First-principles data

| Formula | Symmetry | Method | Formation energy [eV atom⁻¹] |
|---|---|---|---|
| RuCeBa$_2$O$_6$ | Fm$\bar{3}$m | r2SCAN meta-GGA | -2.75 |